First-principles data

- one Ca atom on free-standing pristine monolayer 1T-ZrS2, where it lands: r²SCAN+rVV10 Bader charge of Ca 1.53 e, shortest Ca-S distance 2.60 Å
- NbN (#187), Ca substitutional on Nb: r2SCAN (remark: a structure wasn't relaxed in its final electronic state) Bader charge of Ca 1.25 e, magnetic moment of Ca 0.07 μB, relaxation volume 4.0 Å³, shortest Ca-N distance 2.33 Å, shortest Ca-Nb distance 2.87 Å